{"formula": "Sn5Ba3", "sg": "Cmcm", "xc": "PBEsol", "density [g/cm³]": 6.22, "energy above competing phases [meV/atom]": -23, "states at Fermi level [per eV per atom]": 0.51}
{"formula": "Al (aluminium)", "sg": "P6_3/mmc", "xc": "r2SCAN", "density [g/cm³]": 2.56, "cohesive energy [eV/atom]": 3.39, "states at Fermi level [per eV per atom]": 0.391, "measured": "Al (Fm-3m): cohesive energy = 326.4 kJ/mol (enthalpy of atomisation); Al (phase not stated): density = 2.7 g/cm³ (293 K, cubic)"}
{"formula": "PdV23Sc4Ge24", "sg": "C2", "xc": "r2SCAN", "density [g/cm³]": 6.75, "energy above competing phases [meV/atom]": 21, "cohesive energy [eV/atom]": 4.70, "states at Fermi level [per eV per atom]": 0.32}
{"formula": "Li2GeN2", "sg": "I-42d", "xc": "r2SCAN", "density [g/cm³]": 3.82, "energy above competing phases [meV/atom]": -17, "cohesive energy [eV/atom]": 3.89}
{"formula": "La2Mo2C3", "sg": "C2/m", "xc": "r2SCAN", "density [g/cm³]": 7.26, "energy above competing phases [meV/atom]": 22, "cohesive energy [eV/atom]": 6.26, "states at Fermi level [per eV per atom]": 0.32}
{"formula": "Hg3Pd20P6", "sg": "Fm-3m", "xc": "r2SCAN", "density [g/cm³]": 10.94, "energy above competing phases [meV/atom]": 3, "cohesive energy [eV/atom]": 4.03, "states at Fermi level [per eV per atom]": 0.30}
{"formula": "Al2CoMn2B2", "sg": "Cmmm", "xc": "r2SCAN", "density [g/cm³]": 5.72, "energy above competing phases [meV/atom]": 19, "cohesive energy [eV/atom]": 4.83, "states at Fermi level [per eV per atom]": 0.37}
{"formula": "VTi2ZrC4", "sg": "Cmmm", "xc": "r2SCAN", "density [g/cm³]": 5.64, "energy above competing phases [meV/atom]": 74, "cohesive energy [eV/atom]": 7.09, "states at Fermi level [per eV per atom]": 0.30}
{"formula": "Sc4Te4Se", "sg": "C2/m", "xc": "r2SCAN", "density [g/cm³]": 5.36, "energy above competing phases [meV/atom]": 37, "cohesive energy [eV/atom]": 4.59, "states at Fermi level [per eV per atom]": 0.46}
{"formula": "Ag8HoLa7O16", "sg": "P-1", "xc": "r²SCANh", "density [g/cm³]": 6.18, "energy above competing phases [meV/atom]": 7}
{"formula": "Mg32SiC15", "sg": "Im-3m", "xc": "r²SCANh", "density [g/cm³]": 2.49, "energy above competing phases [meV/atom]": 187}
{"formula": "beta-GaO(OH)", "sg": "Pmn21", "xc": "r2SCAN", "density [g/cm³]": 5.41, "energy above competing phases [meV/atom]": 14, "cohesive energy [eV/atom]": 4.42, "measured": "GaO(OH) (orthorhombic, Pnma): density = 5.23 g/cm³ (298 K)"}
{"formula": "Ca2Pd9As3", "sg": "C2/c", "xc": "r2SCAN", "density [g/cm³]": 8.91, "energy above competing phases [meV/atom]": 20, "cohesive energy [eV/atom]": 4.18, "states at Fermi level [per eV per atom]": 0.49}
{"formula": "ZnAg2SiO4", "sg": "Pc", "xc": "r²SCAN+rVV10", "density [g/cm³]": 6.06, "energy above competing phases [meV/atom]": 10, "cohesive energy [eV/atom]": 4.66}
{"formula": "NiHf6Sb2", "sg": "P-62m", "xc": "r²SCAN+rVV10", "density [g/cm³]": 12.50, "energy above competing phases [meV/atom]": -68, "cohesive energy [eV/atom]": 6.19, "states at Fermi level [per eV per atom]": 0.53}
{"formula": "MoCd4Hg7Te8S4", "sg": "P1", "xc": "r²SCAN+rVV10", "density [g/cm³]": 6.92, "energy above competing phases [meV/atom]": 193, "cohesive energy [eV/atom]": 2.26, "states at Fermi level [per eV per atom]": 0.06}
{"formula": "PdTeSe", "sg": "P3m1", "xc": "optB86b-vdW", "density [g/cm³]": 7.84, "energy above competing phases [meV/atom]": -7, "states at Fermi level [per eV per atom]": 0.47}
{"formula": "Ga4CoSm", "sg": "Cmcm", "xc": "r²SCAN+rVV10", "density [g/cm³]": 7.98, "energy above competing phases [meV/atom]": 10, "states at Fermi level [per eV per atom]": 0.32}
{"formula": "PdCuSe2", "sg": "Pmna", "xc": "r²SCAN+rVV10", "density [g/cm³]": 6.48, "energy above competing phases [meV/atom]": 51, "cohesive energy [eV/atom]": 3.73, "states at Fermi level [per eV per atom]": 0.29}
{"formula": "C2N2", "sg": "Pbca", "xc": "r²SCAN+rVV10", "density [g/cm³]": 1.35, "energy above competing phases [meV/atom]": 748, "cohesive energy [eV/atom]": 5.52}
{"formula": "VSbO5", "sg": "P212121", "xc": "r²SCAN+U", "density [g/cm³]": 3.93}
{"formula": "Sn7WO16", "sg": "C2", "xc": "r²SCANh", "density [g/cm³]": 7.48, "energy above competing phases [meV/atom]": 63}
{"formula": "RhSb", "sg": "Pnma", "xc": "r2SCAN", "density [g/cm³]": 9.99, "energy above competing phases [meV/atom]": -53, "cohesive energy [eV/atom]": 4.49, "states at Fermi level [per eV per atom]": 0.37, "measured": "density = 10.27 g/cm³ (MnP type, bracketed value, consistent with X-ray cell)"}
{"formula": "MnZrGe2", "sg": "Pbam", "xc": "r2SCAN", "density [g/cm³]": 7.35, "energy above competing phases [meV/atom]": -3, "cohesive energy [eV/atom]": 4.71, "states at Fermi level [per eV per atom]": 0.43}